{"compound": "silver(111)–spinel-structured zinc aluminate (001) interface", "method": "r²SCAN+rVV10", "remark": "this method failed a lab check: a work of adhesion's change between two substrates", "interface separation energy [J/m²]": 0.71, "work of adhesion (limited to the metal's work of cohesion) [J/m²]": 0.71, "contact angle [deg]": 115}
{"compound": "tungsten(110)–ThH2-structured diplatinum silicide (112) interface", "method": "r²SCAN+rVV10", "interface separation energy [J/m²]": 4.40, "work of adhesion (limited to the metal's work of cohesion) [J/m²]": 4.40, "contact angle [deg]": 83, "film–substrate separation [Å]": 2.20}
{"compound": "tetragonal AlInAs2(112) [zincblende (110)]/cubic bismuth orthosilicate (110) interface", "method": "r²SCAN+rVV10", "work of separation per unit area [J/m²]": 0.74, "shortest nearest-neighbor distance across the interface [Å]": 1.74, "potential step due to the interface dipole [eV]": 0.40}
{"compound": "bcc molybdenum(100)/monoclinic bismuth scandate (010) interface", "method": "r²SCAN+rVV10", "remark": "this method failed a lab check: work of separation", "work of separation per unit area [J/m²]": 3.05}
{"compound": "silver(111)–N-terminated antiperovskite-structured Ti3AlN(001) interface", "method": "r²SCAN+rVV10", "interface separation energy [J/m²]": 1.88, "work of adhesion (limited to the metal's work of cohesion) [J/m²]": 1.88, "contact angle [deg]": 59, "film–substrate separation [Å]": 2.42}
{"compound": "orthorhombic rubidium trisulfide (100)/monoclinic arsenic triselenide (010) interface", "method": "r²SCAN+rVV10", "work of separation per unit area [J/m²]": 0.29, "shortest nearest-neighbor distance across the interface [Å]": 2.98, "potential step due to the interface dipole [eV]": 0.20}
{"compound": "rhombohedral SrZrN2(10-14)/tin selenide (100) [Pnma] interface", "method": "r²SCAN+rVV10", "work of separation per unit area [J/m²]": 0.76, "shortest nearest-neighbor distance across the interface [Å]": 2.12, "potential step due to the interface dipole [eV]": -1.15}
{"compound": "Pbam Ru5Si3(010) on P4/mmm CoPt(001)", "method": "r²SCAN+rVV10", "work of separation per unit area [J/m²]": 4.42, "shortest nearest-neighbor distance across the interface [Å]": 2.27, "ΔΦ (film relative to the substrate) [eV]": 0.14}